With linear response in r2SCAN, we obtain for rhombohedral LiSc3Rh4 (#166) an electron-phonon coupling λ of 0.13.

With linear response in PBEsol, we obtain for orthorhombic MgTi3N4 (#65) an electron-phonon coupling λ of 0.52.

With linear response in r2SCAN, we obtain for orthorhombic Zr3AlN (#63) an electron-phonon coupling λ of 0.38.

With linear response in r2SCAN, we obtain for Li3Sc5O8 (R-3m) an electron-phonon coupling λ of 0.54.

Calculations on NaHg7 (Fm-3m) with linear response in PBEsol (remark: relaxed again to a volume 9% smaller than its try's) yield an electron-phonon coupling λ of 1.27.

With linear response in r2SCAN, we obtain for tetragonal Y2MgGe2 (#127) an electron-phonon coupling λ of 0.19.

Calculations on trigonal BaYZn2Ge2 (#164) (spin-orbit: if heavy) with linear response in r2SCAN yield an electron-phonon coupling λ of 0.616.

Calculations on TbPd2Cu3 (P6/mmm) with linear response in r2SCAN yield an electron-phonon coupling λ of 0.19.